Simulation summary

Formula  Symmetry  Case  Method  Remark  γ_surf [J/m²]
Rb2NiCl5  I4mm  (100) surface, 7.0 Å film  DFT-r2SCAN  -  0.1
hexagonal Gd2O2S  P-3m1  (11-20) surface, 5.7 Å film  DFT-r2SCAN  -  1.3
PdAu2Sn4(110) surface  C2/m  3.9 Å thick layer  r2SCAN+D3(BJ)-ATM  doubtful: it includes the strain energy of another functional's geometry  0.8
Y6In2C(111) surface  Fm-3m  16.8 Å thick layer  DFT-r2SCAN  -  1.0
Pd5Au7(100) surface  C2/m  12.8 Å thick layer  PET-OMat-S (machine-learned potential)  -  1.2
TaRh(101) surface  P4/mmm  9.1 Å thick layer  r2SCAN+SOC  doubtful: the cells may differ in a second way, such as a distortion that only some of them made, so their differences needn't come from the stated change  2.5
Pt3NiAl5  P3m1  (11-20) surface, 6.2 Å film  DFT-HSE06  doubtful: it includes the strain energy of another functional's geometry  1.4
ZrPdAg(110) surface  I4mm  12.3 Å thick layer  DFT-r2SCAN  -  1.5